DFT results

clean Al-terminated RuAl(100) surface (CsCl-type structure), primitive surface unit cell by LAK + Boltzmann transport (remark: the same calculation in r2SCAN missed its lab check on pure metals) -> diffusivity of surface scattering, 1 - p (0 if perfectly specular) 0.016, resistivity size-effect coefficient per surface, Δρ × t, thick-film limit 0.13 μΩ cm nm, diffuse scattering fraction 1 - p before relaxation (0 for specular scattering) 0.066, thickness-normalized surface resistivity contribution, Δρ·t per surface, thick film, hypothetical perfectly diffuse surface 8.22 μΩ cm nm